First-principles data

r2SCAN+D3(BJ) predicts that rhombohedral B1 Br2 K1 Mg1 O3 Zn1 [R3] (remark: doubtful: it includes the strain energy of another functional's geometry) has a formation energy from the elements of -2.26 eV atom⁻¹.
HSE03 predicts that tetragonal ordered BaS0.25Se0.75 [P4/mmm] has an atomic volume of 35.7 Å³/atom.
MACE-MPA-0+D3(BJ) (machine-learned potential) gives hexagonal Ir1 Rb1 Te2 [P6_3/mmc] a lowest zone-centre optic mode frequency (negative when imaginary) of 25.21 1/cm.
MS2 gives orthorhombic Mo1 V1 [Cmm2] (in the NbMo lattice) a calculated bandgap energy of 0.00 eV.
HSE06 gives orthorhombic Ba1 Ca1 Fe1 O5 Sr1 [Imm2] an atomic volume of 14.1 Å³/atom.
r2SCAN predicts that rhombohedral S2 Se2 Sn5 Te1 [R3m] (+1.2% isotropic strain within the (10-10) plane) has a calculated bandgap energy of 0.17 eV.
r2SCAN gives L12 NbRu3 [Pm-3m] (+1% strain applied along the [001] axis) a lowest zone-centre optic mode frequency (negative when imaginary) of 132.1 1/cm.
PET-OMat-S (machine-learned potential) predicts that tetragonal Nb2 Zn1 [I4/mcm] (remark: without LO-TO splitting) has a highest Γ-point phonon frequency of 270 1/cm.
r2SCAN+D3(BJ)-ATM gives VSi3C4 [Cm] an average DOS within approximately ±0.2 eV of the Fermi level of 0.243 states/eV per atom, a degree of spin polarisation around EF of 99.04 % and a largest local magnetic moment (spin contribution) of 0.818 μ_B.
HSE06 gives orthorhombic F5 Na2 O1 P1 [Imm2] a formation energy from the elements of -2.66 eV atom⁻¹.
LDA gives tetragonal Be1 Ca3 N2 O1 [P4/mmm] a hole eff. mass (directional harmonic avg.) of 0.687 m₀.
r2SCAN predicts that HfZrSi4C6 [Cm] has a formation energy from the elements of -0.19 eV atom⁻¹.
MACE-MPA-0 (machine-learned potential) gives tetragonal Ga1 Nb1 O6 Pb2 [P4/mmm] (remark: without LO-TO splitting) a highest Γ-point phonon frequency of 672 1/cm.
PBEsol gives monoclinic Br2 Cd1 Cl4 Rb1 Sb1 [C2] a bulk modulus K of 13 GPa.
r2SCAN predicts that monoclinic K1 Na2 O3 P1 S1 [Cm] (-1% isotropic strain within the (001) plane) (remark: without LO-TO splitting) has a highest Γ-point phonon frequency of 1056 1/cm.
MACE-MPA-0 (machine-learned potential) gives trigonal C3 Nb1 Ta4 W1 [P3m1] a shear modulus (VRH average) of 104.0 GPa, a polycrystalline Young's modulus (Hill) of 275.6 GPa, a stiffness matrix element C11 of 438.6 GPa, a stiffness matrix element C12 of 162.6 GPa, a stiffness matrix element C13 of 172.3 GPa and a stiffness matrix element C33 of 480.7 GPa.
r2SCAN gives YAg2Zn2 [I4/mmm] a bulk modulus K of 86 GPa.
MACE-MPA-0 (machine-learned potential) predicts that monoclinic Cd3 Se3 Te1 Zn1 [Cm] (+1.5% [100] uniaxial strain, lateral dimensions fixed) has a total energy per atom referenced to zero strain of 1.383 meV atom⁻¹ and a uniaxial stress (tension positive) of 0.976 GPa.
r2SCAN predicts that NbRhPtZn [I-4m2] has a resistivity ρ at 300 K of 27.8 μΩ cm.
In experiments on PbSe (rocksalt, Fm-3m) at ambient pressure, the band gap is 0.26 eV (direct). HSE06 predicts that B1 PbSe (pressure: 4 GPa) has a calculated bandgap energy of 0.51 eV.
PBEsol gives Ca2Mg2Au4AlGa [C222] an average DOS within approximately ±0.4 eV of the Fermi level of 0.452 states/eV per atom, a max. Γ phonon freq. (computed cell) of 322.7 1/cm and a formation energy referenced to the I-4m2 phases of CaMgAu2Al and CaMgAu2Ga of -0.585 meV atom⁻¹.
HISS+SOC gives orthorhombic As3 S1 Sc4 [Cmmm] an average DOS within approximately ±0.2 eV of the Fermi level of 0.184 states/eV per atom.
HSE06 predicts that Nb3B2 [P4/mbm] has an average DOS within approximately ±0.2 eV of the Fermi level of 0.218 states/eV per atom.
r2SCAN gives Hf2NbRh6Zn3 [Immm] (-2.25% uniaxial strain along [010]) an average DOS within approximately ±0.4 eV of the Fermi level of 0.413 states/eV per atom, a total energy per atom referenced to zero strain of 2.568 meV atom⁻¹ and a uniaxial stress (tension positive) of -2.809 GPa.
PET-OMAD-S (machine-learned potential) gives tetragonal Cd3 Ga1 Pt4 [I4/mmm] a shear modulus (VRH average) of 49.67 GPa, a polycrystalline Young's modulus (Hill) of 135.2 GPa, a stiffness matrix element C11 of 207.1 GPa, a stiffness matrix element C12 of 137.0 GPa, a stiffness matrix element C13 of 140.8 GPa and a stiffness matrix element C33 of 214.0 GPa.
r2SCAN predicts that monoclinic As1 La4 P1 Sb2 [P2/m] (+0.5% strain applied along the [001] axis) has an a of 7.738 Å, a length of lattice vector b of 4.470 Å, a c of 7.848 Å, a ρ_calc of 5.867 g cm⁻³, a ⟨dNN⟩ of 3.134 Å and a min. As–1NN distance of 3.113 Å.
HSE06 gives YNiRh [P-6m2] a lowest zone-centre optic mode frequency (negative when imaginary) of 124.3 1/cm.
mBEEF predicts that MgNb2Ru3 [P4/mmm] (remark: doubtful: the average over energy may be far from the value at the Fermi level itself, and can even change the other way) has an average DOS within approximately ±0.2 eV of the Fermi level of 0.380 states/eV per atom.
HSE06 gives triclinic Au1 La3 S6 [P-1] (-1.2% isotropic strain within the (001) plane) an atomic volume of 25.7 Å³/atom.
PBEsol gives tetragonal Hg1 Sb4 Sn2 Zn1 [I-4] (under +3% shear between [110] and [001]) a total energy per atom referenced to zero strain of 2.274 meV atom⁻¹ and a tangential stress of 0.788 GPa.
r2SCAN gives MnP-type ZrTe [Pnma] an average DOS within approximately ±0.4 eV of the Fermi level of 0.442 states/eV per atom.
HSE06 gives trigonal C1 Hf2 N3 Zr2 [P-3m1] a calculated bandgap energy of 0.00 eV.